DFT results

Crystal; Case; Theory; Remark; Result
the aqueous cleavage of the Si-Si bond of Si(SiH3)(SnH3)(OH)-SiH3 (a cluster model of SiGeSn) by HF; 3 further explicit waters, etchant at 1 mol/L, associative path; ωB97M-V/SMD//B3LYP-D4; "this method missed its lab check; the change with temperature is unreliable; a structure keeps a stray imaginary mode"; "Gibbs energy barrier at 80 °C (largest rise from the reactants or any minimum reached first) 104.1 kJ/mol; log10 of the Eyring rate per bond in s⁻¹ (80 °C, 1 mol/L of etchant) -2.5"
OH-terminated amorphous TiO2 (4.1 OH nm⁻²); "tricarbonyl(trimethylenemethane)ruthenium adsorbed on a full inhibitor layer of ethanol (bound by EtOH + OH* → C2H5O* + H2O; 4.1 per nm²), 1.46 nm² cell"; HSE06-D3(BJ)//r2SCAN+rVV10; "not checked against measurements; one patch of a glass that a learned potential made"; molecular adsorption energy (negative if bound) -0.77 eV
aqueous conversion of [Si(C6H6O7)(OH)3]⁻ (trigonal bipyramidal, singlet, ligand bound by 1 alcohol O and 1 carboxyl O, protonated at carboxyl O ×2) to [Si(C6H5O7)(OH)2]⁻ (square pyramidal, singlet, ligand bound by 1 alcohol O and 2 carboxyl O, protonated at carboxyl O); "balanced by liquid water; ligand, in any protonation state: citrate"; ωB97M-V/SMD//B3LYP-D4 with no outer waters; not checked against measurements; standard Gibbs energy change at 25 °C 10.5 kJ/mol
otherwise H-covered Ge(001) with a (2×1) reconstruction; reaction Si3H8(g) → Si2H5* + SiH3* (dissociative adsorption) at the two atoms of one dimer (bare Ge and bare Ge), 2.56 nm² cell; rev-vdW-DF2//r2SCAN+rVV10; not checked against measurements; "adsorption energy before reaction (negative if bound) -0.47 eV; reaction energy (from the separated reactants to the product, at the best site found) -1.87 eV"